Task: estimate the HSE06 result for CuRhLa2B2N2 (P-4m2, tetragonal).
Answer: elastic constant C33 236.5 GPa, elastic constant C44 68.39 GPa, Poisson's ratio (Hill average) 0.309, longitudinal speed of sound in a polycrystal 5.683 km/s, transverse speed of sound in a polycrystal 2.988 km/s and elastic Debye temperature 415.8 K

Q: What does HSE06 give for NbLuSe4 (C2/c, monoclinic) (+1% (001) biaxial strain, out-of-plane dimension fixed)?
A: The calculated smallest direct gap is 0.753 eV.